Computed values

HSEsol predicts that the (11-20) surface of Sc2AsSb (space group R-3m) (3.9 Å film) has a computed smallest direct gap of 1.496 eV.

PBE0 gives a neutral Ba vacancy (8-fold site) in Ba3CrO5 (space group I4/mcm) (36-atom cell) (remark: doubtful) a computed widest gap near the Fermi level of 1.911 eV.